DFT results

Formula & Symmetry & System & Theory & Remark & Sr off-site displacement Δr [Å] \\
\hline
C & Fd-3m & Sr on C's site, charge -1, 1 unpaired electron & r2SCAN & its structure depends on the supercell's size & 0.25 \\